Q: What does HISS give for Ta<sub>3</sub>Te<sub>4</sub> (0001) (space group P6<sub>3</sub>/m) (5.3 Å thick film) (remark: doubtful: it includes the strain energy of another functional's geometry)?
A: The surface energy is 0.74 J/m².

Q: What does PET-OMat-S (machine-learned potential) give for the (001) facet of lisiguangite (CuPtBiS<sub>3</sub>) (12.5 Å thick film)?
A: The surface energy is 0.24 J/m².

Task: estimate the WC result for Ag<sub>5</sub>Cu<sub>3</sub> (100) (space group I4mm) (3.9 Å thick film) (remark: doubtful: it includes the strain energy of another functional's geometry).
Answer: surface energy 1.44 J/m²

Q: What does r²SCAN give for KCuCl<sub>2</sub> (11-20) (space group R-3m) (9.7 Å thick film)?
A: The surface energy is 0.12 J/m².